First-principles data

Crystal & Space group & System & Theory & Remark & Result \\
\hline
orthorhombic InAl₄As₄Sb & Imm2 & +1.2% uniaxial strain along [100] & DFT (LDA) & - & electron band mass 0.12 m_0 \\
tetragonal Ba₂RuNbO₆ & P4/mmm & - & MACE-MPA-0 (machine-learned potential) & - & c44 76.66 GPa; νH 0.302; speed of sound (longitudinal, polycrystalline) 6.111 km/s; transverse acoustic velocity vT in polycrystalline form 3.254 km/s; Debye temperature from elastic wave velocities 448.6 K \\
orthorhombic Hf₂SiGe & Pmmm & on the lattice of Ti2SiGe & MACE-MPA-0 (machine-learned potential) & without LO-TO splitting & maximum zone-center phonon frequency (no LO-TO splitting) 401 cm-1 \\
hexagonal KYMo₂O₆ & P6̄m2 & on the lattice of KYMn2O6 & DFT (PBE) & - & total magnetic moment per atom 0.20 μ_B/atom \\
trigonal Ti₂Nb₃VN₆ & P3m1 & - & LAK & - & mean density of states in a window of roughly ±0.4 eV centred on EF 0.478 states/eV per atom \\
trigonal Sn₄Pb₄C₅Ge₃ & P3m1 & - & DFT (PBE) & - & mean density of states in a window of roughly ±0.4 eV centred on EF 0.295 states/eV per atom \\
orthorhombic SrCo₂O₃ & Cmmm & +1.6% biaxial strain in the (010) plane & DFT (PBE) & - & longest center-to-vertex distance in the Co coordination polyhedron 1.950 Å; ε⊥ (normal to the (010) plane) -0.983 % \\
tetragonal Sr₂RuNbO₆ & I4/m & +1.6% biaxial strain in the (001) plane & DFT (r2SCAN) & - & volume per atom 12.8 Å^3/atom \\